Simulation summary

compound & system & functional & remark & result \\
\hline
amorphous Si4O5N2 & reaction Si-O + HBr → Si-Br + H-O of one molecule with one Si-O bond, at one 1.64 Å bond picked for a low transition state and for a low product, with the attacked Si bonded to 3 O and 1 N, and the leaving O to 2 Si at an angle of 94° to the bond, with the molecule beside it, before it reacts & r2SCAN+rVV10 & a learned potential made the glass & net charge on the attacked Si by Bader partitioning 3.21 e; AIM charge on the departing oxygen atom -1.61 e; Bader effective charge of the Br atom originating from the molecule -0.23 e; Bader charge on the transferred H atom 0.22 e \\
zircon (ZrSiO$_4$) & La$_{Zr}$-V$_{O}$ associate, charge +2, spin 1/2, about C1 symmetry, nucleus: La with 7 O at 2.28 to 2.44 Å, part of the defect, 4.85 Å from the atom with the most spin & r2SCAN on HSE06 geometries & the defect's images may have set the spin's place; the isotropic part lacks core polarization & isotropic hyperfine constant a$_{iso}$ of ¹³⁹La 18.7 MHz; anisotropic ¹³⁹La hyperfine coupling constant b (A∥ = a + 2b) 12.1 MHz \\
substrate-free GeO$_2$ film (tetragonal rutile, P42/mnm) with (101) orientation and 6 layers of cations & 2×1 cell (46 Å²), 2 O on each side, each exchanged for 2 F & one-shot HSE06 on r2SCAN+rVV10 orbitals and geometries & this method missed its lab check; the k-mesh can miss a band edge & mean bulk-based ionization potential (IP) of the top and bottom surfaces 10.02 eV \\
hydroxylated m-ZrO$_2$(-111) (4.5 μ-OH per nm²) & band of the bend of OH bonded to Hf and Zr (mixed with the bend of OH bonded to Hf and two Zr; the highest in wavenumber of 3 such; one mode per cell) at the reacting site after the step O-HfCl3* + H2O → O-HfCl2(OH)* + HCl (earlier: HfCl4 binds at O-H and loses Cl as HCl), slab model with a cell area of 1.3 nm² & r2SCAN+rVV10 & such values missed their lab check in r2SCAN+rVV10; the product may have lower forms & ω$_{harm}$ 871 cm⁻¹; harmonic frequency of the deuterated isotopologue (D replacing H) 643 cm⁻¹ \\